First-principles data

PBEsol gives perovskite SrZrO3 with 2 K for Sr and 1 O vacancy in 8 formula units (lowest arrangement found, stress-free, space group Pm) (remark: not checked against measurements) a lowest Γ-point optical phonon frequency (39-atom cell, no LO-TO splitting) of 42 cm^-1 and a highest zone-centre optical phonon frequency in the 39-atom cell without LO-TO splitting of 827 cm^-1. PBEsol gives a perovskite-type SrTiO$_3$/SrHfO$_3$ superlattice with (001) interfaces (1 cation layers alternating with 3, unstressed Pc phase) (remark: not checked against measurements) a lowest Γ-point optical phonon frequency (80-atom cell, no LO-TO splitting) of 56 cm^-1 and a highest zone-centre optical phonon frequency in the 80-atom cell without LO-TO splitting of 822 cm^-1. PBEsol gives a perovskite SrHfO$_3$ supercell of 8 formula units with 1 Sr replaced by La and another 1 by Li (Pm-symmetry configuration, lowest in energy of those found, stress σ = 0) (remark: not checked against measurements) a lowest Γ-point optical phonon frequency (40-atom cell, no LO-TO splitting) of 60 cm^-1 and a highest zone-centre optical phonon frequency in the 40-atom cell without LO-TO splitting of 808 cm^-1. PBEsol gives BaZrO$_3$ in the perovskite structure with 1 vacant Ba site and 1 vacant O site for every 8 formula units (most stable configuration found, relaxed to zero stress, Amm2 symmetry) (remark: not checked against measurements) a lowest Γ-point optical phonon frequency (38-atom cell, no LO-TO splitting) of 50 cm^-1 and a highest zone-centre optical phonon frequency in the 38-atom cell without LO-TO splitting of 847 cm^-1. PBEsol gives perovskite BaTiO3 with 2 Bi for Ba and 2 Sc for Ti in 8 formula units (one quasi-random cell, stress-free, space group Cm) (remark: not checked against measurements) a lowest Γ-point optical phonon frequency (40-atom cell, no LO-TO splitting) of 44 cm^-1 and a highest zone-centre optical phonon frequency in the 40-atom cell without LO-TO splitting of 783 cm^-1. PBEsol gives perovskite BaZrO3 with 1 Al for Zr and 1 interstitial H in 8 formula units (lowest arrangement found, stress-free, space group P1) (remark: not checked against measurements) a lowest Γ-point optical phonon frequency (41-atom cell, no LO-TO splitting) of 30 cm^-1 and a highest zone-centre optical phonon frequency in the 41-atom cell without LO-TO splitting of 2904 cm^-1. PBEsol gives perovskite LaLuO3 ((110) film at +2% biaxial strain, space group Pnma) (remark: not checked against measurements) a lowest Γ-point optical phonon frequency (20-atom cell, no LO-TO splitting) of 78 cm^-1 and a highest zone-centre optical phonon frequency in the 20-atom cell without LO-TO splitting of 631 cm^-1. PBEsol predicts that perovskite-phase SrZrO$_3$ with Zn occupying 1 of the Zr sites and La occupying 2 of the Sr sites in 8 formula units (stress-free P1 structure, lowest-energy arrangement identified) (remark: not checked against measurements) has a lowest Γ-point optical phonon frequency (40-atom cell, no LO-TO splitting) of 59 cm^-1 and a highest zone-centre optical phonon frequency in the 40-atom cell without LO-TO splitting of 760 cm^-1. PBEsol predicts that Ruddlesden-Popper Sr5Hf4O13 (stress-free, space group Cmc21) (remark: not checked against measurements) has a lowest Γ-point optical phonon frequency (44-atom cell, no LO-TO splitting) of 49 cm^-1 and a highest zone-centre optical phonon frequency in the 44-atom cell without LO-TO splitting of 805 cm^-1.